Simulation summary

Task: estimate the r²SCAN result for NaIn7Nb8F48 (sodium indium niobium fluoride) (space group R-3).
Answer: calculated E_g 3.01 eV

Q: What does r²SCAN give for CaZn2F6 (calcium zinc fluoride) (space group Pbcn)?
A: The calculated E_g is 5.16 eV.

Task: estimate the HSE result for NaTmS2 (sodium thulium sulfide) (space group R-3m) (remark: 4f levels left out).
Answer: calculated E_g 3.23 eV

Task: estimate the r²SCANh result for La7RhTi8Sb8O48 (space group P312).
Answer: calculated E_g 2.90 eV

Q: What does HSE give for SnSb2Te3 (space group P-3m1)?
A: The calculated E_g is 0.00 eV.

Task: estimate the HSE result for P2S7 (space group P-1).
Answer: calculated E_g 2.73 eV

Task: estimate the HSE result for Mg2CdO3 (magnesium cadmium oxide) (space group Cmc2_1).
Answer: calculated E_g 3.41 eV

Task: estimate the HSEsol result for BaGe2O5 (space group Cmce).
Answer: calculated E_g 4.09 eV

Task: estimate the HSE result for Sc2Si2O7 (space group P2_1/c).
Answer: calculated E_g 6.67 eV

Q: What does r²SCAN+D4 give for ordered GeTe0.875S0.125 (space group P-1)?
A: The calculated E_g is 0.57 eV.

Task: estimate the r²SCANh result for Sr16LuRh7Ta8O48 (space group I4/m).
Answer: calculated E_g 2.63 eV

Task: estimate the evGW0 result for AuPO4 (space group C2/c).
Answer: calculated E_g 4.65 eV

Q: What does HSE give for AgPbSbTe3 (space group Imm2)?
A: The calculated E_g is 0.00 eV.

Experimentally, TiB (Pnma) has a band gap of 0 eV (a metal, no gap).
Q: What does r²SCAN give for Bf-TiB (treated as non-magnetic)?
A: The calculated E_g is 0.00 eV.

Task: estimate the HSE result for ErBiO3 (erbium bismuth oxide) (space group Ibca) (remark: 4f levels left out).
Answer: calculated E_g 3.13 eV

Task: estimate the HSE result for Cu2HgGeTe3S (space group Cm).
Answer: calculated E_g 0.49 eV

Task: estimate the r²SCAN+rVV10 result for NaBiO2 (sodium bismuth oxide) (space group C2/c).
Answer: calculated E_g 1.40 eV

Q: What does HSE give for CaMo5O8 (calcium molybdenum oxide) (space group P2_1/c)?
A: The calculated E_g is 0.75 eV.

Q: What does r²SCAN+rVV10 give for Y4Mg3Sn (space group R-3m)?
A: The calculated E_g is 0.00 eV.

As measured, Ag2CdGeS4 (orthorhombic) has a band gap of 2.32 eV.
Task: estimate the HSE result for Ag2CdGeS4 (space group Pmn2_1).
Answer: calculated E_g 1.75 eV

Task: estimate the HSE result for chalcopyrite CaGeN2.
Answer: calculated E_g 4.00 eV

Task: estimate the r²SCANh result for Sr24Ti7SnO40 (strontium titanium tin oxide) (space group I-4m2).
Answer: calculated E_g 3.97 eV

Task: estimate the HSE06+D3 result for CdAsP (space group Pna2_1).
Answer: calculated E_g 2.00 eV

Task: estimate the r²SCAN+rVV10 result for Cs2AgTaTe4 (cesium silver tantalum telluride) (space group Fddd).
Answer: calculated E_g 1.74 eV

Q: What does r²SCAN give for Ni15O16 (space group R-3m)?
A: The calculated E_g is 0.00 eV.

Task: estimate the HSE result for RbGaGeAs4 (space group Pnma).
Answer: calculated E_g 1.05 eV

Q: What does HSE give for HgIn2O4 (mercury indium oxide) (space group Fd-3m)?
A: The calculated E_g is 1.66 eV.

Q: What does r²SCAN+rVV10 give for TiSnO4 (titanium tin oxide) (space group P-42_1m)?
A: The calculated E_g is 2.22 eV.

Task: estimate the HSE result for SrCaLaBiO6 (space group Pc).
Answer: calculated E_g 4.00 eV

Q: What does HSE give for La2FeO5 (lanthanum iron oxide) (space group P2_1/c)?
A: The calculated E_g is 2.01 eV.

Task: estimate the HSE result for RhNbO4 (rhodium niobium oxide) (space group I4_1md).
Answer: calculated E_g 2.52 eV

Q: What does HSE06+D3 give for ZnGaPS (space group R3m)?
A: The calculated E_g is 2.79 eV.